Computed values

Task: estimate the HISS+SOC result for calcium mercury silicide (Ca$_2$HgSi) (#225).
Answer: cell volume per atom 25.1 A^3/atom